First-principles data

Formula  Space group  Theory  ρ0λ [10⁻¹⁶ Ω m²]  Best-axis ρλ product [10⁻¹⁶ Ω m²]  ρ0λ along the worst transport axis [10⁻¹⁶ Ω m²]  Degree of current spin polarization (negative when minority-spin dominated) [%]
Zr16N17  P-3m1, trigonal  r2SCAN  15.8  10.7  371.2  0.00